First-principles data

transition-state theory on r2SCAN+rVV10 run on amorphous Al2SiO5 network, one Ne atom, at one cell's bottleneck, in a ring of 3 Al, 3 Si and 6 O atoms, centred 1.69 Å from the nearest atom of the undisturbed glass, closest contact Ne to O 2.36 Å (remark: not checked against measurements; a learned potential made the glass; uncertain by an order of magnitude or more; a real film may be far more permeable) finished: log10 of that cell's dilute-gas permeability in mol/(m s Pa) at 25 °C = -33.3, log10 of that cell's dilute-gas permeability in mol/(m s Pa) at 200 °C = -26.2, log10 of that cell's dilute-gas permeability in mol/(m s Pa) at 400 °C = -22.5, log10 of that cell's dilute-gas permeability in mol/(m s Pa) at 900 °C = -18.8
transition-state theory on r2SCAN+rVV10 run on amorphous Ta3N5 network, one Ar atom, at the limiting aperture of a single model cell, centered 1.65 Å from the closest atom of the undeformed glass, with a nearest contact of 2.61 Å from diffusant Ar to network N (remark: not checked against measurements; a learned potential made the glass; bonds of the glass change; what the saddle joins is unconfirmed; the barrier is only a lower bound for its path; a lower path may be missing; uncertain by an order of magnitude or more; a real film may be far more permeable) finished: log10 of that cell's dilute-gas permeability in mol/(m s Pa) at 25 °C = -109.5, log10 of that cell's dilute-gas permeability in mol/(m s Pa) at 200 °C = -74.3, log10 of that cell's dilute-gas permeability in mol/(m s Pa) at 400 °C = -56.5
transition-state theory on r2SCAN+rVV10 run on amorphous GeS2 network, one HF molecule, at the limiting aperture of a single model cell, centered 2.71 Å from the closest atom of the undeformed glass, with a nearest contact of 2.42 Å from diffusant H to network S (remark: not checked against measurements; a learned potential made the glass; may hold only below about 10^4 Pa; uncertain by an order of magnitude or more; a real film may be far more permeable) finished: log10 of that cell's dilute-gas permeability in mol/(m s Pa) at 25 °C = -12.2